| crystal | space group | theory | result |
|---|---|---|---|
| CdPdF4 | I4/mcm | r2SCAN shifted to the HSE06 gap | refractive index at long wavelengths 1.70; electronic permittivity 2.89; refractive index at 589 nm 1.73; birefringence at long wavelengths 0.072; birefringence at 589 nm 0.082; Abbe number 37 |
| Zr3AuN | Pm-3m | DFT (r2SCAN) | bulk modulus 170 GPa |
| Cs3KPo2 | P-4m2 | r2SCAN+rVV10 | volume 58.4 Å³ per atom |
| ZnGa<sub>5</sub>Al<sub>2</sub> | P-1 | DFT (r2SCAN) | electrons per atom (filled shells, Al 3p) 1.9; band centre from the Fermi level (filled shells, Al 3p) -4.85 eV |
| Cu3Zn3Te2O12 | I213 | hybrid DFT (HSE06) | sizes of the largest moments within atomic spheres (Cu) 0.76 μB |
| ZrRh2In2 | P-3m1 | DFT (r2SCAN) | volume 19.5 Å³ per atom |
| Cu<sub>2</sub>ZrTe<sub>2</sub>S | C2/m | DFT (r2SCAN) | mean electron effective mass 0.89 electron masses |
| Tl3Cr2USe6 | C2/m | r2SCAN+rVV10 | resistivity times mean free path along worst axis 86.0 ×10⁻¹⁶ Ω m²; spin polarisation of current 100 % |
| Ba2BiGaO6 | Fm-3m | DFT (r2SCAN) | mean Bader basin volume (Ba) 21.5 Å³; mean Bader basin volume (Bi) 12.0 Å³; mean Bader basin volume (Ga) 7.1 Å³; mean Bader basin volume (O) 12.8 Å³ |
| Ta<sub>4</sub>MnRu<sub>3</sub> | Pmmm | DFT (r2SCAN) | density 14.6 g/cm³ |
| ScHf<sub>2</sub>Zr<sub>8</sub> | P-1 | DFT (r2SCAN) | states at the Fermi level per eV per atom of its element (Sc 3d) 0.70; states at the Fermi level per eV per atom of its element (Hf 5d) 0.89; states at the Fermi level per eV per atom of its element (Zr 4d) 1.00 |
| CsPaBr4 | C2/m | r2SCAN+rVV10 shifted to the HSE06 gap | refractive index at 589 nm (at 25° from a) 1.99; refractive index at 589 nm (along b) 2.00; refractive index at 589 nm (at 10° from c) 2.01 |
| RbBe<sub>4</sub>P<sub>3</sub> | P4/mmm | DFT (r2SCAN) | formation energy -0.47 eV per atom |
| MoB<sub>2</sub>O<sub>6</sub> | Ibam | DFT (r2SCAN) | mean Bader charge (Mo) 2.81 e; mean Bader charge (B) 2.45 e; mean Bader charge (O) -1.28 e |
| Rb<sub>3</sub>Na<sub>2</sub>TlBi<sub>2</sub> | P3m1 | r2SCAN+rVV10 | mean Bader charge (Rb) 0.67 e; mean Bader charge (Na) 0.76 e; mean Bader charge (Tl) -0.08 e; mean Bader charge (Bi) -1.73 e |
| CaNiRh | Imma | DFT (r2SCAN) | mean Bader charge (Ca) 1.30 e; mean Bader charge (Ni) -0.38 e; mean Bader charge (Rh) -0.92 e |
| CuAl<sub>6</sub>Si<sub>2</sub> | P-62m | DFT (r2SCAN) | electrons per atom (filled shells, Cu 3d) 9.7; band centre from the Fermi level (filled shells, Cu 3d) -4.84 eV; electrons per atom (filled shells, Al 3p) 2.0; band centre from the Fermi level (filled shells, Al 3p) -5.04 eV; electrons per atom (filled shells, Si 3p) 3.0; band centre from the Fermi level (filled shells, Si 3p) -4.21 eV |
| ScHfAl<sub>2</sub> | Cmmm | DFT (r2SCAN) | formation energy -0.41 eV per atom |
| NiCuZn | C2/c | DFT (r2SCAN) | interband ε2 (0.5 eV) 39; interband ε2 (0.75 eV) 23; interband ε2 (1 eV) 26; interband ε2 (1.25 eV) 24; interband ε2 (1.5 eV) 20; interband ε2 (2 eV) 16 |
| Na<sub>2</sub>NpBr<sub>6</sub> | P4<sub>2</sub>/mnm | r2SCAN+U | electrons per atom (filled shells, Np 6d) 2.2; electrons per atom (filled shells, Np 5f) 3.8; band centre from the valence band top (filled shells, Np 5f) -1.11 eV; electrons per atom (filled shells, Br 4p) 5.4; band centre from the valence band top (filled shells, Br 4p) -1.29 eV |
| CsTl<sub>2</sub>In<sub>3</sub>Br<sub>6</sub> | C2/m | r2SCAN+rVV10 | mean Bader basin volume (Cs) 34.2 Å³; mean Bader basin volume (Tl) 29.5 Å³; mean Bader basin volume (In) 29.9 Å³; mean Bader basin volume (Br) 34.8 Å³ |
| GdHO (gadolinium hydride oxide) | F-43m | DFT (r2SCAN) | shear modulus 74.3 GPa; Young's modulus 187 GPa; Poisson ratio 0.26; density 7.49 g/cm³; hydrostatic bulk modulus 128 GPa; universal anisotropy index 0.00 |
| HfI<sub>4</sub> (hafnium iodide) | C2/c | hybrid DFT (HSE06) | calculated least direct gap 2.86 eV; calculated band gap with spin-orbit coupling 2.55 eV; calculated least direct gap with spin-orbit coupling 2.55 eV |
| Na<sub>2</sub>CaPbBr<sub>6</sub> | R3 | r2SCAN+rVV10 | energy above hull 23 meV/atom; cohesive energy 3.35 eV/atom; density 4.08 g/cm³; formation energy with spin-orbit coupling -1.671 eV/atom |